Computed values

According to HISS, F_i defect in amorphous In-Ga-Zn oxide, cation ratio In:Ga:Zn = 3:1:1 (mean over sites, Fermi level at the conduction band minimum, against ½F2) (remark: a learned potential made the glass; not checked against measurements) has a defect formation energy E^f[X^q] for q = -1 of -3.53 eV.
According to RPBE//rev-vdW-DF2, adsorbed IrH(PF3)3 on the Si-terminated (011) facet of IrSi (axes chosen so that b < a < c) (remark: the same calculation in rev-vdW-DF2 missed its lab check) has a formation energy referenced to solid Ir and gas-phase HF, PH3 and H2 of -5.10 eV.
At the HSE06 level, an H atom in an interstitial position near the boundary between monoclinic ZrO2(001) and amorphous SiO2 (0.9 Å into the amorphous SiO2 from interface 1, bonded to 1 O at charge +1, bonded to 1 Si at charge -1, Fermi level at the VBM of monoclinic ZrO2, against H2 molecules) (remark: one site in one model; the H stays a proton, with its electrons on the stack's own atoms; not checked against measurements) shows an E^f (q = 0) of 1.46 eV.
At the RPBE//rev-vdW-DF2 level, adsorbed Co(CO)2(NO) on Co/Si-terminated CoSi2(110) (remark: the same calculation in rev-vdW-DF2 missed its lab check) shows a formation energy (reference states: Co(s), CH4(g), H2O(g), NH3(g), H2(g)) of 5.57 eV.